compound	symmetry	case	theory	remark	result
tetragonal Sc₂BC₂	No. 139	r²SCAN geometry	PBEsol	-	mean Fermi velocity v_F 4.57 ×10⁵ m/s
amorphous HfO₂ surface bearing 6.7 OH groups per nm²	-	HfCl4 adsorbed on a full inhibitor layer of ethanethiol (bound by EtSH + OH* → C2H5S* + H2O; 3.3 per nm²), less one molecule per cell,, 1.19 nm² surface unit cell	transition-state theory on ωB97M-V//r2SCAN+rVV10	not checked against measurements; one patch of a glass that a learned potential made; with estimated vibrations	Arrhenius desorption activation energy of the intact molecule at 250 °C 2.32 eV; log10 of the first-order rate constant for molecular desorption in s⁻¹ at 150 °C -9.5; log10 of the first-order rate constant for molecular desorption in s⁻¹ at 250 °C -4.2; log10 of the first-order rate constant for molecular desorption in s⁻¹ at 350 °C -0.6
RuF₃ adsorbate on Ru(0001)	-	-	rev-vdW-DF2	some starts fell apart, so it may be short-lived	ΔE_ZPE,ads 0.05 eV; q_Bader(ads) -0.82 e; ΔΦ upon adsorption (1 adsorbate per 1.02 nm²) 0.88 eV; highest harmonic vibrational frequency of the adsorbate 607 1/cm
wurtzite AlN	P63mc	Zr on Al's site, neutral, 1 unpaired electron, 1e20 defects/cm³	r2SCAN + T-matrix and Boltzmann transport	this method missed its lab check; leaves out scattering by the defect's spin or reorientation; the change in the bonds probably reaches beyond the atoms calculated; the force constants are rough	in-plane (⊥ c) lattice thermal conductivity at room temperature 84.4 W/m·K; κ_L ∥ c at room temperature 99.1 W/m·K